First-principles data

orthorhombic ordered MnCoAl0.5In1.5 (space group Fmmm, No. 69) / DFT (PBEsol) (remark: doubtful: it includes the strain energy of another functional's geometry) / energy of mixing from MnCoAl2 and MnCoIn2 in the P4/mmm structure: 73.47 meV/atom